DFT results

Ag₈IIn₈S₇SbTe₇ in P1, #1 / HSEsol / formation energy: -0.39 eV per atom